DFT results

[HSE06 hybrid DFT] Cs2AgCl (No. 123): density = 4.125 g/cm³, mean distance to the nearest neighbour = 3.712 Å, lattice constant a = 4.293 Å, lattice constant c = 8.936 Å, mean distance from the Cl site to its 8 nearest neighbours = 3.652 Å
[r2SCAN meta-GGA] ScZr4NbSi4 (P4/m): density = 5.592 g/cm³, mean distance to the nearest neighbour = 2.623 Å, lattice constant a = 6.973 Å, lattice constant c = 3.757 Å, mean distance from the Nb site to its 4 nearest neighbours = 2.758 Å
[r2SCAN meta-GGA] Mg2La2Ag3AuIn2 (C2): density = 7.501 g/cm³, mean distance to the nearest neighbour = 2.875 Å, lattice constant a = 6.098 Å, lattice constant b = 12.74 Å, lattice constant c = 6.138 Å, β of the conventional cell = 92.37 °
[r2SCAN meta-GGA] WNbFe (No. 74): density = 12.16 g/cm³, mean distance to the nearest neighbour = 2.588 Å, lattice constant a = 5.126 Å, lattice constant b = 5.137 Å, lattice constant c = 6.897 Å, mean distance from the W site to its 16 nearest neighbours = 2.997 Å